Q: What does PBEsol give for ordered Sc<sub>0.5</sub>In<sub>0.5</sub>N [R-3m, No. 166] (under uniaxial strain of +4.5% in the [1-100] direction)?
A: The calculated band gap E<sub>g</sub> is 1.63 eV.

Task: estimate the PBE result for AlNbWN<sub>3</sub> [P-6, No. 174].
Answer: D(E) averaged from about 0.4 eV below to about 0.4 eV above E<sub>F</sub> 0.266 states/eV per atom

Task: estimate the PBE result for Sn2NF4Br [Pmmm].
Answer: calculated band gap E<sub>g</sub> 0.00 eV

Q: What does HSE06 give for CrTaTe4 [Cmmm]?
A: The calculated band gap E<sub>g</sub> is 0.00 eV.